| crystal | symmetry | method | result |
|---|---|---|---|
| orthorhombic Ca2Mn2O5 | Pbam | r2SCAN+U | elastic constant (C44) 82.5 GPa; elastic constant (C55) 89.2 GPa; elastic constant (C66) 91.6 GPa |
| AgIn(SeO4)2 | C2/m | r²SCAN | elastic constant (C44) 25.5 GPa; elastic constant (C55) 16.5 GPa; elastic constant (C66) 21.0 GPa; elastic constant (C15) 15.7 GPa; elastic constant (C25) 15.4 GPa; elastic constant (C35) 13.5 GPa |
| Sr3Au8Sn3 | Pnnm | r²SCAN | elastic constant (C11) 100 GPa; elastic constant (C12) 52.7 GPa; elastic constant (C13) 71.2 GPa; elastic constant (C22) 94.2 GPa; elastic constant (C23) 51.4 GPa; elastic constant (C33) 119 GPa |
| rhombohedral CdIrF6 | R-3 | r²SCAN | elastic constant (C11) 39.0 GPa; elastic constant (C12) 15.5 GPa; elastic constant (C13) 27.8 GPa; elastic constant (C33) 60.4 GPa; elastic constant (C44) 26.7 GPa; elastic constant (C14) -11.1 GPa |
| orthorhombic Er2SiO4S | Cmce | r²SCAN | elastic constant (C11) 257 GPa; elastic constant (C12) 57.3 GPa; elastic constant (C13) 72.1 GPa; elastic constant (C22) 218 GPa; elastic constant (C23) 91.8 GPa; elastic constant (C33) 283 GPa |
| C12H12CdN12 | P-1 | r2SCAN+rVV10 | elastic constant (C11) 40.2 GPa; elastic constant (C12) 23.4 GPa; elastic constant (C13) 21.1 GPa; elastic constant (C22) 24.8 GPa; elastic constant (C23) 14.8 GPa; elastic constant (C33) 29.0 GPa |
| monoclinic Nb2Se2S | P21/m | r²SCAN | elastic constant (C11) 126 GPa; elastic constant (C12) 37.3 GPa; elastic constant (C13) 54.3 GPa; elastic constant (C22) 170 GPa; elastic constant (C23) 48.6 GPa; elastic constant (C33) 147 GPa |
| orthorhombic ScPtGe | Pnma | r²SCAN | elastic constant (C11) 206 GPa; elastic constant (C12) 76.8 GPa; elastic constant (C13) 83.9 GPa; elastic constant (C22) 246 GPa; elastic constant (C23) 173 GPa; elastic constant (C33) 248 GPa |